rhombohedral Zn3Ni13Tm6 (space group #166) | r2SCAN | volume: 15 Å^3/atom
brownmillerite GaFeCa2O5 | HSE06 | highest magnetic moment on any atom: 3.94 μ_B | μ_0M_s: 0.00 T | energy of the lowest non-ferromagnetic order relative to the ferromagnetic state: -182 meV per magnetic atom
CaGeO3 perovskite (space group #62) | PBEsol | bulk modulus: 184 GPa; vs expt.: bulk modulus 194 GPa (GdFeO3-type perovskite, isothermal, from high-pressure compression)
B2 CuPd (space group #221), (100)-oriented surface | r2SCAN | surface energy γ: 1.9 J/m^2